Calculated properties

## the intermediate in the aqueous cleavage of the Ga-O bond of GaCl2(H2O)-OGa(OH)2(H2O) (a cluster model of Ga2O3) by H3PO4, 3 further explicit waters, etchant at 1 mol/L, a path on which the metal first binds the new group; at this point: with the bond whole and a new group other than water on the metal
B3LYP-D4/C-PCM results
remark: a structure keeps a stray imaginary mode
Ga–O distance to the leaving group: 1.885 angstrom

## HfSSe/HfSe2 van der Waals bilayer sliding from AbC AbC to AbC BcA stacking, upper HfSSe layer with Se facing HfSe2, S facing vacuum and Hf in between, stacking listed bottom to top, anions in uppercase, layers strained to a common in-plane lattice constant
rev-vdW-DF2 results
remark: not checked against measurements
lattice constant: 3.703 angstrom
change in the electrostatic potential rise from the vacuum below to the vacuum above: -2.0 mV
switchable 2D sheet polarization (half the size of the change in dipole per area normal to the plane): 0.009 pC/m

## gaseous CuCp(N2), name: (cyclopentadienyl)(dinitrogen)copper
binary-encounter-Bethe (BEB) theory on G0W0 levels//ωB97X-D3(BJ) results
remark: not checked against measurements
total electron ionization cross section at 8 eV: 0.0818 Å²
total electron ionization cross section at 10 eV: 0.695 Å²
total electron ionization cross section at 12 eV: 1.50 Å²
total electron ionization cross section at 15 eV: 3.24 Å²
total electron ionization cross section at 20 eV: 6.59 Å²
total electron ionization cross section at 30 eV: 12.1 Å²

## the second transition state in the aqueous cleavage of the Si-O bond of Si(CF3)(OH)2-OSiH3 (a cluster model of a low-k film or a silane's monolayer) by water, 3 further explicit waters, in pure water, associative path; at this point: H transfer
ωB97M-V/SMD//B3LYP-D4 results
Wiberg bond order (WBO) of the silicon–oxygen bond to the leaving group: 0.66
IAO net charge q(Si) of the central atom: 1.75 e
partial charge on the leaving oxygen from intrinsic atomic orbital analysis: -1.02 e